Formula & Space group & Method & Total magnetic moment per atom [Bohr magnetons per atom] \\
\hline
BaAg2VSeS3 & P1 & DFT (r2SCAN) & 0.13 \\